Calculated properties

Compound, Space group, Case, Method, Remark, Result
orthorhombic Y3AlSe2, Immm, "(001) face, film thickness 19.0 Å", DFT (LDA), -, γ_surf 1.28 J m-2
hexagonal LiO, -, "Rh substituting for Li (site 2 of 2), 1 in every 16 substituted", DFT-r2SCAN, doubtful, cell spin magnetic moment 0.000 Bohr magnetons
huanzalaite (MgWO4), -, "(001) face, film thickness 4.9 Å", DFT-PBEsol, -, mean nearest-neighbour (NN) spacing 1.811 Å; z_max − z_min of the slab's atomic positions 4.197 Å; shortest interatomic distance d_min 1.777 Å
rhombohedral RbBiF6, R-3, "(11-20) face, film thickness 7.8 Å", HISS, -, CBM depth below vacuum 5.92 eV
orthorhombic Ta2O5, Pmmn, "Pt substituting for Ta, with 12.5% platinum", DFT (LDA), doubtful, cell spin magnetic moment 0.364 Bohr magnetons; maximum spin magnetic moment on a single atom 0.114 Bohr magnetons
orthorhombic InGa6P2As5, Imm2, "neutral Cu interstitial defect, 28-atom supercell, elemental reference states", SevenNet-l3i5+D3(BJ) (machine-learned potential), -, defect formation energy 1.21 eV
triclinic YAu3Ga2, P-1, "neutral antisite Y on the Au sublattice (next to 3 Au, 5 Ga and 2 Y), 24-atom supercell", DFT-PBEsol, -, density of states N(E) averaged over approximately EF ± 0.4 eV 0.402 states/eV per atom
rhombohedral Sc4RhPdGa2, R-3m, -, DFT-PBEsol, -, density of states N(E) averaged over approximately EF ± 0.4 eV 0.649 states/eV per atom
cubic Co4AgSe8, F-43m, -, PET-OMat-S (machine-learned potential), -, ΔHf -0.25 eV/atom
monoclinic Ba4AuAg2, C2/m, "(110) face, film thickness 13.8 Å", r²SCAN-L, -, work function 2.35 eV
tetragonal Ba3ZnN2O, P4/mmm, -, DFT-HSE06, -, length of lattice vector a 4.100 Å; unit-cell parameter c 9.185 Å
monoclinic Ta2Nb3Te4, Cm, -, DFT-HSE06, -, ΔHf -0.41 eV/atom